Within PBEsol on HSE06 geometries, gallium on a lattice site paired with tellurium on a lattice site (Ga(Si)–Te(Si)) in Si (charge 0, spin 1/2, about C3v symmetry, nucleus: Te with 3 Si at 2.61 to 2.62 Å and 1 Ga at 2.72 Å, part of the defect, 2.61 Å from the atom with the most spin) (remark: the cell is far too small for this state; sensitive to the k-mesh; the isotropic part lacks core polarization; in a test radical the isotropic part was over 25% off the all-electron value) is found to have an isotropic ¹²⁵Te hyperfine coupling a of -1828 MHz and an axial ¹²⁵Te hyperfine coupling b (A∥ = a + 2b) of -16.0 MHz.